Formula  Space group  Case  Theory  Remark  Result
intermetallic CaZn$_{11}$  I4$_{1}$/amd, #141  gallium-on-zinc substitution (site 3 of 3), site fraction 1/22  DFT-HSE06  -  density of states within about 0.4 eV of the Fermi energy 0.185 states/eV per atom
intermetallic CuZn$_{15}$  P-6m2, #187  -  HISS  -  density of states within about 0.4 eV of the Fermi energy 0.139 states/eV per atom
intermetallic Pt$_{3}$Cu (110) surface  P4/mmm, #123  3.9 Å thick film  PET-OMAD-S (machine-learned potential)  -  γ$_{surf}$ 2.15 J/m^2
SrZrTeO6  P312  neutral O vacancy, 27-atom cell  DD-r2SCANH  -  calculated maximum gap around the Fermi energy 4.689 eV; calculated occupied-unoccupied gap 4.689 eV
titanium iridium silicide (TiIrSi)  P-62m, #189  -  DFT-r2SCAN  -  density of states within about 0.4 eV of the Fermi energy 0.579 states/eV per atom
Cu3AsS4  I-42m  Bi substituting for S, 1 in 16  DFT-HSE06  doubtful: it includes the strain energy of another functional's geometry  substitutional energy 2.21 eV
intermetallic ScTi$_{3}$  Pmmn, #59  neutral vacant titanium site (site 1 of 2), simulation box of 32 atoms  r2SCAN+D3(BJ)-ATM  -  density of states within about 0.4 eV of the Fermi energy 1.221 states/eV per atom
ordered Mg$_{0.75}$Cd$_{0.25}$O  Cmmm, #65  -  DFT-HSE06  -  calculated maximum gap around the Fermi energy 4.021 eV; calculated occupied-unoccupied gap 4.021 eV
Ca2Ag3AlSn4  P-4m2  neutral Ca vacancy, 30-atom cell, from the pure elements  r2SCAN+rVV10  -  E$_{f}$ 2.91 eV
L12 InPt$_{3}$  -  bismuth-on-indium substitution, site fraction 1/8  vdW-DF3-opt2  doubtful: it includes the strain energy of another functional's geometry  substitutional energy 1.02 eV
intermetallic Ba$_{2}$AgZn$_{3}$Sn$_{4}$  P-4m2, #115  neutral barium self-interstitial, 30-atom supercell, referenced to the pure elements  r2SCAN+SOC  -  E$_{f}$ 3.41 eV
intermetallic La$_{4}$Zn$_{2}$In  R-3m, #166  -  BEEF-vdW  doubtful: it includes the strain energy of another functional's geometry  formation energy -0.26 eV per atom